Computed values

formula; symmetry; system; method; theoretical band gap [eV]; expt.
BaSrH₂Br₄; Pm; -; DD-PBE0; 7.09; -
Ta2W; -; (110) film, about 9 Å thick ({611} on the underlying cubic axes), with Mn for the outermost W; PBEsol; 0.00; -
Co₂Ag; P3̄m1; (101̄0) face, 6.8 Å thick film; HSE06; 0.00; -
CaRuNiGa₂; I4̄m2; (100) face, 6.2 Å thick film; PBEsol; 0.00; -
Pt₂CuZn; R3̄m; (112̄0) face, 8.3 Å thick film; PBEsol; 0.00; -
Ba2CaB2S6; C2/m; (100) surface, 5.0 Å film; MS2; 2.83; -
V₅Cr₃; -; (110)-cut slab, roughly 8 angstroms thick; LDA; 0.00; -
IrRh4In5; P4/mmm; (110) surface, 8.8 Å film; HSE06; 0.00; -
SnSe; I4/m; -; HSE06; 1.70; SnSe (orthorhombic distorted rock salt): band gap = 0.9 eV (300 K, indirect)
PbPo; Fm-3m; (001) surface, 9.9 Å film; HSE06; 0.87; -
TiCoP; Pnma; (010) face, 5.3 Å thick film; PBEsol; 0.00; -
CaLa₂Ni₂; Cmmm; (100) face, 6.2 Å thick film; LDA; 0.00; -
Ca3Ga2Ge2; Immm; (100) surface, 10.1 Å film; HSE06; 0.00; -
K₂NaP; P6₃mc; -; GW (G0W0 from PBE); 0.65; -
Mg₂CdO₃; C2/c; -; ωB97X; 8.01; -
Cd3S2Te; Fdd2; (010) surface, 12.8 Å film; HISS+SOC; 2.40; -